DFT results

r²SCAN predicts that monoclinic Cs2AuCuTeSe (C2/m) (superlattice, 2/2 stacking) has an electron effective mass of 0.36 mₑ.
HSE gives ZrNi2SiGe (I4mm) (1 + 1 superlattice) a calculated Eg of 0.00 eV.
GGA-PBEsol predicts that rhombohedral niobium diboride (R-3m) has a near-Fermi-level density of states (DOS, window half-width ≈ 0.4 eV) of 0.148 states/eV per atom.
r2SCAN-L gives tetragonal IrRh2Ga3 (P4/mmm) (remark: doubtful: it includes the strain energy of another functional's geometry) a ΔHf of -0.57 eV per atom.
MGGAC gives Sc6BC (P2/m) (1 + 1 superlattice) a calculated Eg of 0.00 eV.
HSE gives orthorhombic Pd3S (Cmcm) a ΔHf of -0.40 eV per atom.
HSE gives rhombohedral Ta3W3Au2 (R32) (superlattice, 1/1 stacking) a near-Fermi-level density of states (DOS, window half-width ≈ 0.4 eV) of 0.809 states/eV per atom.
MS1 predicts that orthorhombic TiVB2 (Pmc21) (superlattice, 1/1 stacking) (remark: doubtful: it includes the strain energy of another functional's geometry) has a ΔHf of -0.81 eV per atom.
HSE06+D3 predicts that orthorhombic TiBr2I2 (Cmmm) has a calculated Eg of 1.28 eV.
DFT-LDA gives Mo (P6/mmm) a near-Fermi-level density of states (DOS, window half-width ≈ 0.4 eV) of 1.187 states/eV per atom.
mBEEF gives tetragonal MgLa2CoCd (P4/mmm) a ΔHf of -0.23 eV per atom.
GGA-PBEsol gives tetragonal NbSiAs (P4/nmm) a near-Fermi-level density of states (DOS, window half-width ≈ 0.4 eV) of 0.233 states/eV per atom.
MACE-MPA-0 (machine-learned potential) gives orthorhombic Pt2Rh2CuAl3 (Pmmm) (superlattice, 1/1 stacking) a Voigt–Reuss–Hill shear modulus of 64.75 GPa, a VRH Young's modulus of 174.6 GPa, a frequency of the highest optical mode at Γ in the computed cell of 296.6 cm⁻¹, a ν_VRH of 0.348, a polycrystalline longitudinal sound velocity of 5.014 km/s and a speed of sound (shear waves, polycrystal) of 2.421 km/s.
r²SCAN predicts that monoclinic Ba6S5 (C2/m) has a volume per atom of 36.2 Å³ per atom.
GGA-PBEsol predicts that monoclinic AuInGeSe2S2 (C2) (superlattice, 3/3 stacking) has a ΔHf of -0.30 eV per atom.
vdW-DF-cx predicts that LiNbRuPb (F-43m) has a calculated Eg of 0.51 eV.